DFT results

Compound  Space group  System  Method  Result
Al1 Ga1 Os1  No. 107  temperature: 300  Boltzmann equation in PET-MAD, on a structure that the potential relaxed and DFT didn't  mean lattice thermal conductivity κ$_{L}$ at 300 K (BTE, machine learning potential) 17.67 W/m·K; largest eigenvalue of the κ$_{l}$ tensor at 300 K (MLIP + BTE) 18.08 W/m·K; smallest principal value of the MLIP-based BTE lattice thermal conductivity tensor at 300 K 16.85 W/m·K; lattice thermal conductivity anisotropy ratio κ$_{max}$/κ$_{min}$ at 300 K (BTE, machine-learned potential) 1.07; average isotopically pure lattice thermal conductivity at 300 K (BTE, machine-learning potential) 18.13 W/m·K; mean ratio of phonon linewidth to phonon frequency at 300 K from the Boltzmann equation with MLIP force constants 0.70 %
Hf1 N5 Nb1 Ti3  No. 160  -  r²SCAN  modulus of elasticity in shear 175 GPa; elastic modulus (E) 437 GPa
Hg1 O3 V1  No. 2  (011)-oriented surface  r²SCAN  ionization energy 7.90 eV
cesium iodate  No. 108  temperature: 300  r²SCAN  lattice thermal conductivity κ$_{L}$ in the c direction at 300 K from the phonon BTE with the r2SCAN functional 0.83 W/m·K